1. Ta3Zr8SbO26 (#30): r2SCAN heat of formation -3.4 eV per atom
2. NiNa2Si11 (#131): HSE06 heat of formation 0.0 eV per atom
3. BaHfB2O6 (#148): r2SCAN heat of formation -3.2 eV per atom
4. CuCoSi (#62), non-spin-polarized: r2SCAN heat of formation -0.2 eV per atom
5. PoSe3 (#63): optB86b-vdW heat of formation 0.0 eV per atom
6. Mo3Ta2Lu2Ca3O20 (#13): HSE06 heat of formation -2.9 eV per atom
7. SnIrMg2 (#194): r2SCAN heat of formation -0.5 eV per atom
8. BeB2S4 (#82): r2SCAN+rVV10 heat of formation -0.7 eV per atom
9. NiWN2 (P63/mmc): r2SCAN heat of formation -0.3 eV per atom
10. MnFeSi3 (P-4c2): r2SCAN heat of formation -0.1 eV per atom
11. ZrTaPt2Zn2 (Pmmn): r2SCAN heat of formation -0.7 eV per atom
12. K3NaNi2O4 (C2/m): r2SCAN+U heat of formation -1.3 eV per atom